1. cubic boron arsenide, complex of a vacant B site and the H interstitial, charge -2, nearly C3v symmetry: PBEsol at r²SCAN's lattice (remark: the structure may be metastable in r2SCAN; may depend on the cell's size and k-points) H–As bond length at the defect 1.548 Å